Calculated properties

Compound	Symmetry	Theory	Density of states within about 0.2 eV of the Fermi energy [states/eV per atom]
orthorhombic W2Ti2Si3Ge	Pmm2	revPBE	0.420